First-principles data

Crystal; System; Method; min. d(N–Rh), adsorbate N to surface Rh [Å]
HfCp(NMe2)3 adsorbed on bare Rh(111); undissociated, 1.01 molecules/nm²; rev-vdW-DF2; 2.16